First-principles data

Compound  Symmetry  Functional  Result
Cs3Y3ZrS8  R-3m, rhombohedral  r2SCAN+rVV10 shifted to the HSE06 gap  refractive index at 589 nm (across c) 2.37; refractive index at 589 nm (along c) 2.24
AgGa(SO4)2  C2/m, monoclinic  r2SCAN shifted to the HSE06 gap  refractive index at 589 nm (along b) 1.68; refractive index at 589 nm (at 25° from a) 1.68; refractive index at 589 nm (at 24° from c) 1.71